crystal & symmetry & method & lowest zone-center optical phonon frequency (negative if imaginary) [1/cm] \\
\hline
SnNb2GaSb2 & P-4m2 & PET-OMat-S (machine-learned potential) & 81.95 \\
Zr3Sc3Ru2Pt4 & I4/mmm & GGA-PBEsol & 25.26 \\